Computed values

We ran DFT-r2SCAN on IrPaSi2 in Cmcm, #63 and found that its calculated E_gap is 0.00 eV.